First-principles data

O2 on the bare surface of amorphous Al2O3, molecular adsorbate, areal density 0.90 nm⁻²; ωB97M-V//r2SCAN+rVV10 (remark: not checked against measurements; one small patch, and a learned potential made the glass); adsorbate binding energy Eb (more negative = stronger binding) -0.18 eV